[HSE06+SOC] SbSe2 (space group C2/m): hole mass in the heaviest direction = 2.3 m_e, hole density of states mass = 0.67 m_e, effective density of valence states at 300 K = 1.4e+19 per cm³
[HSE06] LaVOSe2 (space group C2/m): hole mass in the heaviest direction = 3.4 m_e, hole density of states mass = 0.55 m_e, effective density of valence states at 300 K = 1e+19 per cm³
[HSE06+SOC] Sr2Cu2O5 (space group Pbam): hole mass in the heaviest direction = 1.9 m_e, hole density of states mass = 1.8 m_e, effective density of valence states at 300 K = 5.8e+19 per cm³
[HSE06+SOC] Ag2CdGeO4 (space group I-4): hole mass in the heaviest direction = 3.7 m_e, hole density of states mass = 1.3 m_e, effective density of valence states at 300 K = 3.9e+19 per cm³